{"formula": "isolated slab with 6 metal-atom layers built from bulk non-polar Pbcn Hf0.5Zr0.5O2 in the (110) orientation", "case": "clean slab, Hf and Zr on alternating planes, indexed to a 5.0 × 5.7 × 5.2 Å bulk cell", "xc": "r²SCAN+rVV10", "remark": "not checked against measurements", "interlayer spacing between cation layers 1 and 2 (numbered from the surface, averaged over both faces) [angstrom]": 3.721, "interlayer spacing between cation layers 2 and 3 (numbered from the surface, averaged over both faces) [angstrom]": 3.724, "interlayer spacing between cation layers 3 and 4 (numbered from the surface, averaged over both faces) [angstrom]": 3.732}
{"formula": "a free-standing (101) film of 8 cation layers cut from polar orthorhombic (Pca21) ZrO2", "case": "polar axis c, at -1.5% biaxial strain, with 1 × (OH⁻ added on the positive face and H⁺ added on the negative face) per 36 Å² cell", "xc": "r²SCAN+rVV10", "remark": "not checked against measurements", "cation sublattice layer spacing L1–L2 (L1 at the positive face of the polarization P) [angstrom]": 1.699, "cation sublattice layer spacing L2–L3 (L1 at the positive face of the polarization P) [angstrom]": 1.848, "cation sublattice layer spacing L3–L4 (L1 at the positive face of the polarization P) [angstrom]": 1.855, "cation sublattice layer spacing L4–L5 (L1 at the positive face of the polarization P) [angstrom]": 1.858, "cation sublattice layer spacing L5–L6 (L1 at the positive face of the polarization P) [angstrom]": 1.827, "cation sublattice layer spacing L6–L7 (L1 at the positive face of the polarization P) [angstrom]": 1.940}
{"formula": "free-standing (110) slab of monoclinic (P21/c) HfO2 with 8 cation layers", "case": "clean film held at +1.5% biaxial lattice strain", "xc": "r²SCAN+rVV10", "remark": "not checked against measurements", "interlayer spacing between cation layers 1 and 2 (numbered from the surface, averaged over both faces) [angstrom]": 1.214, "interlayer spacing between cation layers 2 and 3 (numbered from the surface, averaged over both faces) [angstrom]": 2.260, "interlayer spacing between cation layers 3 and 4 (numbered from the surface, averaged over both faces) [angstrom]": 1.390, "interlayer spacing between cation layers 4 and 5 (numbered from the surface, averaged over both faces) [angstrom]": 2.165}